- CuPd3O4 (space group Pmna): r2SCAN+U highest magnetic moment on any atom 0.64 Bohr magnetons, magnetization 0.00 T, energy of the lowest non-ferromagnetic order relative to the ferromagnetic state -32 meV per magnetic atom
- YAgTe2 (space group P-421m): r2SCAN+rVV10 density ρ 6.39 g/cm³, formation energy with respect to competing phases 2 meV atom⁻¹, atomization energy per atom 4.20 eV per atom; vs expt.: density 6.45 g/cm³ (tetragonal, AgGdTe2 type, X-ray)
- Hg2AuAlTe4 (space group I-42m): r2SCAN+rVV10 modulus of rigidity (G) 16 GPa, Young's modulus of elasticity 43 GPa
- Sc2C (discandium carbide) (space group P-3m1): Meep, on r2SCAN wire grid polarizer contrast ratio at 248 nm 23.4 dB, transmission of the wire grid at 248 nm 44 %
- Pb6CdTe7 (space group R-3): HSE06 calculated bandgap energy 1.07 eV
- Ru4Si3 (space group I4/mmm): r2SCAN ΔEf -0.54 eV per atom
- Hg2Ta2O7(111) slab (space group Fd-3m): r2SCAN E_surf 1.12 J m-2
- RbSc2NbO6 (space group C2/m): PBE0 net magnetization 0.00 Bohr magnetons per atom